Calculated properties

With optB88-vdW//rev-vdW-DF2, we obtain for CH3 adsorbed on Al-terminated Ni2Al3(10-11) (remark: the same calculation in rev-vdW-DF2 missed its lab check on binding energies) a harmonic Gibbs free energy of adsorption at 10 Pa and 200 °C of -1.47 eV, a harmonic Gibbs free energy of adsorption at 10 Pa and 300 °C of -1.24 eV and a harmonic Gibbs free energy of adsorption at 10 Pa and 400 °C of -1.02 eV.
With rev-vdW-DF2, we obtain for AlI adsorbed on Al-terminated NiAl(100) (remark: this method missed its lab check on binding energies) a harmonic Gibbs free energy of adsorption at 10 Pa and 200 °C of -1.51 eV, a harmonic Gibbs free energy of adsorption at 10 Pa and 300 °C of -1.26 eV and a harmonic Gibbs free energy of adsorption at 10 Pa and 400 °C of -1.02 eV.
Calculations on Al(CH3CH(CH2)CH3)3 adsorbed on Al/Cu-terminated η2-CuAl(001) (axes b < c < a) with optB88-vdW//rev-vdW-DF2 (remark: the same calculation in rev-vdW-DF2 missed its lab check on binding energies; a pose with a barely broken bond is lower; some starts fell apart, so it may be short-lived) yield a harmonic Gibbs free energy of adsorption at 10 Pa and 200 °C of -0.24 eV, a harmonic Gibbs free energy of adsorption at 10 Pa and 300 °C of 0.06 eV and a harmonic Gibbs free energy of adsorption at 10 Pa and 400 °C of 0.36 eV.